Calculated properties

With MS2, we obtain for MoReSe₄ (space group P6̄m2, hexagonal) a net magnetic moment μ of 0.07 μB per atom.
With DFT (PBEsol), we obtain for Zn₃Sc₂O₆ (space group R3m, rhombohedral) (on the lattice of Zn3In2O6) a hole effective mass (harmonic mean over directions) of 0.910 m₀.
Calculations on TiSiC2 (space group P3m1) (-0.8% biaxial strain in the (11-20) plane) with DFT (LDA) yield an E_strain of 1.402 meV per atom and a ⟨σ∥⟩ (tension positive) of -2.394 GPa.
Calculations on CrCo2Al (space group Fm-3m) (+0.8% biaxial strain in the (001) plane) with DFT (PBEsol) yield an electronic DOS in a window of about ±0.2 eV centered on the Fermi energy of 0.973 states/eV per atom, a mean Fermi velocity ⟨vF⟩ of 1.250 10⁵ m/s, an electron spin polarization in an energy window around EF of 99.44 %, a maximum spin magnetic moment on a single atom of 1.504 Bohr magnetons, an E_strain of 1.069 meV per atom and a ⟨σ∥⟩ (tension positive) of 1.892 GPa.
With DFT (PBE), we obtain for GaYP₂ (space group P3m1, trigonal) (remark: doubtful) a mean high-frequency relative permittivity of 10.71.
With PBE+SOC, we obtain for In₂BAs₃ (space group P3m1, trigonal) (on the lattice of Ga2BAs3) an electronic DOS in a window of about ±0.2 eV centered on the Fermi energy of 0.073 states/eV per atom.
Calculations on GaAl₂P₃ (space group P3m1, trigonal) with DFT (r2SCAN) yield an elastic modulus C33 of 176.6 GPa, an elastic modulus C44 of 47.95 GPa, a Poisson's ratio from the Hill-averaged bulk and shear moduli of 0.250, a calculated Vickers hardness (empirical relation) of 8.143 GPa, a polycrystalline longitudinal sound velocity of 7.422 km/s and a S-wave velocity of the polycrystalline material of 4.285 km/s.
Calculations on Ba2PbSnO6 (space group Fm-3m) with MACE-MPA-0 (machine-learned potential) yield a Voigt–Reuss–Hill shear modulus of 67.35 GPa, an aggregate Young's modulus Y (VRH) of 170.2 GPa, an elastic modulus C11 of 224.7 GPa, an elastic modulus C12 of 67.60 GPa, an elastic modulus C44 of 60.76 GPa and a Poisson's ratio from the Hill-averaged bulk and shear moduli of 0.264.
Calculations on Ru₃Co₃Ni (space group R3m, rhombohedral) (+1.5% uniaxial strain along [0001]) with DFT (PBEsol) yield an a-axis lattice constant of 2.577 angstrom, a unit-cell parameter c of 43.70 angstrom, a calculated density of 10.68 g/cc, an avg. NN distance rNN of 2.510 angstrom, a minimum first-shell coordination distance d_min of Co of 2.446 angstrom and a longest center-to-vertex distance in the Co coordination polyhedron of 2.600 angstrom.
Calculations on CrFePtNi (space group P4mm, tetragonal) with PET-OMat-S (machine-learned potential) yield an elastic modulus C44 of 127.3 GPa, a Poisson's ratio from the Hill-averaged bulk and shear moduli of 0.269, a polycrystalline longitudinal sound velocity of 5.239 km/s, a S-wave velocity of the polycrystalline material of 2.945 km/s and a θD^el of 419.0 K.
With DFT (r2SCAN), we obtain for ScAlAs₂ (space group P4/mmm, tetragonal) (remark: doubtful) an electronic DOS in a window of about ±0.2 eV centered on the Fermi energy of 0.167 states/eV per atom.
With PW91, we obtain for rock-salt YAs an electronic DOS in a window of about ±0.2 eV centered on the Fermi energy of 0.113 states/eV per atom.
With mBJ, we obtain for ZnGa₆SiN₈ (space group P4̄2m, tetragonal) (+3.6% shear strain between [110] and [001]) a CBM effective mass of 0.25 m₀.
Calculations on ordered Sr₀.₅Ca₀.₅O (space group P4/mmm, tetragonal) with DFT (r2SCAN) yield a hole effective mass (harmonic mean over directions) of 0.909 m₀, a Voigt–Reuss–Hill shear modulus of 68.31 GPa, an aggregate Young's modulus Y (VRH) of 167.9 GPa, an elastic modulus C11 of 191.7 GPa and an elastic modulus C12 of 64.16 GPa.
With hybrid DFT (HSE06), we obtain for AlN (space group Fm-3m) a theoretical VBM–CBM gap of 5.81 eV. When AlN (wurtzite, P63mc) is measured, the band gap is 6.2 eV (298 K).
With PBE+D3(BJ), we obtain for SnGeSiN4 (space group Pm) (+1% uniaxial strain along [100]) (remark: doubtful) a hole effective mass (harmonic mean over directions) of 2.782 m₀.